DFT results

At the PBEsol level, GaCo3Y4 in Pmm2, orthorhombic shows a formation energy from the elements of -0.28 eV per atom. According to PBEsol, Co2Mo2W in I4mm, tetragonal has a formation energy from the elements of 0.08 eV per atom. According to PBEsol, K2IrBr6 in C2/m has a formation energy from the elements of -1.08 eV per atom. At the rSCAN level, calcium nitride bromide in R-3m, rhombohedral (remark: doubtful: it includes the strain energy of another functional's geometry) shows a formation energy from the elements of -1.70 eV per atom.